DFT results

crystal & space group & system & functional & result \\
\hline
Ba$_{2}$BiMgO$_{6}$ (barium bismuth magnesium oxide) & Fm-3m & - & r2SCAN+rVV10 & calculated density 6.99 g/cm^3; formation energy ΔE$_{cp}$ relative to the most competing phases 68 meV/atom; cohesive energy E$_{c}$ 4.85 eV atom⁻¹; D(E$_{F}$) 0.54 per eV per atom \\
MnTiO$_{4}$ (manganese titanium oxide) & Cmmm & wavelength: 193 & HSE06 with independent particles & absorption coefficient α at λ = 193 nm from the HSE06 band structure 106.72 per μm; HSE06 high-frequency dielectric constant in the independent-particle approximation 6.28 \\